DFT results

[r²SCAN] AuCu2SbS4 [I-42m], +2% uniaxial strain along [001]: computed E_g = 0.00 eV
[mBEEF] monoclinic Hg3Cd3Se2Te4 [Cm, No. 8], +1.2% uniaxial strain along [010] (remark: doubtful: the gap is so narrow that the bands may be crossed or inverted): computed lowest direct band-gap energy E_dir = 0.139 eV
[r²SCAN+rVV10] cubic SnZn4GeO8 [F-43m, No. 216]: computed lowest direct band-gap energy E_dir = 1.664 eV
[SevenNet-0 (machine-learned potential)] tetragonal Ti-Zr-Ni compound TiZrNi [I4mm, No. 107] (remark: without LO-TO splitting): highest-frequency Γ mode without LO–TO splitting = 204 cm^-1
[PBEsol] tetragonal Pd-Au-Cu compound PdAuCu [I4mm, No. 107], on the lattice of PdAuAg: e-ph resistivity at 300 K (I ∥ ab) = 4.060 μΩ cm, phonon-limited electrical resistivity ρ_c at 300 K = 4.235 μΩ cm, electron-phonon coupling strength λ = 0.180, electronic MFP λ_e (T = 300 K) = 24.36 nm
[PET-MAD-S 1.6+D3(BJ) (machine-learned potential)] cubic Ra2NaO6Br [Fm-3m, No. 225], -0.5% biaxial strain in the (001) plane: strain energy = 0.375 meV per atom, average in-plane stress (tensile positive) = -0.845 GPa
[r²SCAN] monoclinic hafnium niobium titanium nitride (HfNbTi2N2) [Pm, No. 6]: electron-phonon coupling strength λ = 0.459, electronic MFP λ_e (T = 300 K) = 3.900 nm
[PBEsol+D3(BJ)] Cs2RbKCl4 [P2/m]: E_form = -2.29 eV/atom
[HSE03] tetragonal copper iron chloride (Cu2FeCl4) [I-42m, No. 121]: net magnetic moment μ = 0.00 Bohr magnetons per atom
[N12] monoclinic HgAg2SiSe3Te [Cm, No. 8]: E_form = -0.18 eV/atom
[r²SCAN] monoclinic gold aluminum rhodium sulfide (Au3AlRh2S6) [C2/m, No. 12]: m_e* = 0.55 m0
[r²SCAN] orthorhombic rubidium sodium titanium telluride (Rb2Na2TiTe4) [C222, No. 21] (remark: without LO-TO splitting): highest-frequency Γ mode without LO–TO splitting = 288 cm^-1
[PET-MAD-S 1.6 (machine-learned potential)] orthorhombic AlIn6AsSb6 [Imm2, No. 44]: E_form = -0.25 eV/atom
[PBEsol] rhombohedral calcium iridium silicide (Ca2Ir3Si) [R-3m, No. 166]: ab-plane ρ × λ = 15.93 10⁻¹⁶ Ω m², c-axis resistivity scaling figure of merit (ρ_0λ) = 12.97 10⁻¹⁶ Ω m², Voigt-Reuss-Hill Poisson ratio ν_VRH = 0.322, longitudinal acoustic velocity (polycrystalline average) = 4.720 km/s, transverse acoustic velocity v_T in polycrystalline form = 2.419 km/s, Θ_D (elastic) = 314.2 K
[AM05] cubic Ti-Al compound TiAl [Fd-3m, No. 227]: net magnetic moment μ = 0.57 Bohr magnetons per atom
[LDA] tetragonal ordered Ti1.5Hf0.5In [P4/mmm, No. 123] (remark: doubtful: it includes the strain energy of another functional's geometry): E_form = -0.14 eV/atom